With r2SCAN on r2SCAN+rVV10 geometries, we obtain for intact adsorbed Pd(acac)2 on (101) surface of α-cristobalite SiO$_2$ with a single-silanol density of 4.9 nm⁻² (coverage 0.61 per nm²) an adsorbate-induced vacuum level shift relative to the adsorbate-free surface of -0.73 eV. Calculations on intact adsorbed TiF4 on a-HfO$_2$ (6.7 OH/nm²) (coverage 0.84 per nm²) with r2SCAN on r2SCAN+rVV10 geometries (remark: one small patch, and a learned potential made the glass; partly dissociated, with a bond stretched by over 18%; a bond of the surface opens) yield an adsorbate-induced vacuum level shift relative to the adsorbate-free surface of 0.87 eV.